Computed values

compound  space group  case  method  theoretical smallest direct gap [eV]
tetragonal Li2TaNbO6  P4/m, tetragonal  20 GPa  PBEsol  2.176